DFT results

trigonal Br1 Fe1 O1 [P3m1]; r2SCAN+U+rVV10; net spin moment: 0.00 μB/atom
CaBeO2 [I-42d]; r2SCAN; net spin moment: 0.00 μB/atom